DFT results

compound & symmetry & method & remark & magnetization M [μ_B/atom] \\
\hline
Cr3ReSi4 & R3, no. 146 & PBE & doubtful & 0.33 \\